Computed values

Sr3Ir4Sn4 (I-43m, No. 217) was studied in r2SCAN, where its real part of the dielectric constant at a wavelength of 633 nm equals 6.0 and its imaginary dielectric function ε_2(633 nm) equals 13. Within r²SCAN+rVV10, Li2UAt6 (P-31m, No. 162) is found to have an electric field gradient (EFG) V_zz at lithium nuclei of 0.00 ×10²¹ V/m², an electric field gradient (EFG) V_zz at astatine nuclei of 18.8 ×10²¹ V/m² and an EFG asymmetry parameter η at the At site of 0.13. Within r2SCAN, GdP7 (P21/c, No. 14) is found to have a magnetic moment of 0.00 Bohr magnetons per atom. C11H9F3N2O3 (P-1, No. 2) was studied in r²SCAN+rVV10, where its average Bader volume per C atom equals 8.8 Å3, its average Bader volume per H atom equals 5.9 Å3, its average Bader volume per O atom equals 15.8 Å3, its average Bader volume per N atom equals 11.5 Å3 and its average Bader volume per F atom equals 15.3 Å3.